[r2SCAN meta-GGA] Ni2Zn13 in P-1, No. 2: field gradient Vzz (Ni) = -0.86 ×10²¹ V/m², field gradient's asymmetry (Ni) = 0.78, quadrupole coupling size (Ni) = 3.38 MHz, highest NQR line (Ni) = 1.85 MHz
[r2SCAN meta-GGA] Sr3Ta4O12 in Im-3, No. 204 (remark: metallic, and in good metals electrons carry most of the heat): electronic thermal conductivity by Wiedemann Franz at 300 K = 52 W/(m K), bulk over shear modulus = 1.73, longitudinal sound speed = 6.67 km/s, transverse sound speed = 3.81 km/s, mean sound speed = 4.23 km/s, Debye temperature = 530 K, minimum lattice thermal conductivity = 1.4 W/(m K)
[r2SCAN meta-GGA] TbCd2 in P6/mmm, No. 191: resistivity times mean free path along worst axis = 16.2 ×10⁻¹⁶ Ω m², spin polarisation of current = 6 %
[r2SCAN meta-GGA] Ti8BiSb2 in C2/m, No. 12: volume = 18.9 Å³/atom
[r2SCAN meta-GGA] Cu3Ag3Zn2 in Pm, No. 6: nearest neighbours (Cu–Zn) = 2.58 Å, nearest neighbours (Ag–Zn) = 2.62 Å
[r2SCAN meta-GGA] La2Rh4As3P in P-4m2, No. 115: volume = 18.2 Å³/atom
[r2SCAN meta-GGA] Sr5(O2)(PO4)3 in P63/m: nearest neighbours (O–O) = 1.32 Å, nearest neighbours (P–O) = 1.54 Å, nearest neighbours (Sr–O) = 2.47 Å
[r2SCAN meta-GGA] YCu10Zn2 in Fmmm: field gradient Vzz (Y) = 0.76 ×10²¹ V/m², field gradient's asymmetry (Y) = 0.59, field gradient Vzz (Zn) = -2.83 ×10²¹ V/m², field gradient's asymmetry (Zn) = 0.00, quadrupole coupling size (Zn) = 8.35 MHz, highest NQR line (Zn) = 2.51 MHz
[r2SCAN+U] MnAlW2O8 in P-1, No. 2: electrons per atom (filled shells, O 2p) = 5.0, band centre from the valence band top (filled shells, O 2p) = -4.91 eV
[r2SCAN meta-GGA] SrIr4Si2 in P42/mnm, No. 136: colour CIELAB (L*) = 77, colour CIELAB (a*) = 2, colour CIELAB (b*) = -5, colour CIELAB (C*) = 5
[r2SCAN meta-GGA] Sc5Ru6Al in Immm, No. 71: mean Bader basin volume (Sc) = 9.8 Å³, mean Bader basin volume (Ru) = 22.1 Å³, mean Bader basin volume (Al) = 7.5 Å³
[r2SCAN+U] inverse spinel copper(II) ferrite in Imma, No. 74: electrons per atom (filled shells, Cu 3d) = 9.2, band centre from the valence band top (filled shells, Cu 3d) = -3.57 eV, electrons per atom (filled shells, Fe 3d) = 5.7, band centre from the valence band top (filled shells, Fe 3d) = -5.89 eV, electrons per atom (filled shells, O 2p) = 5.2, band centre from the valence band top (filled shells, O 2p) = -3.36 eV